crystal  space group  case  theory  formation energy (charge +2, Fermi level at VBM) [eV]  formation energy (charge +1, Fermi level at VBM) [eV]  formation energy (charge 0, Fermi level at VBM) [eV]  formation energy (charge -1, Fermi level at VBM) [eV]  formation energy (charge -2, Fermi level at VBM) [eV]
CaAl2Te4  P4/nbm  Ca vacancy, defect formation energy minimized over growth conditions  r2SCAN+rVV10 with HSE06 band edges  1.72  1.71  1.80  2.35  2.60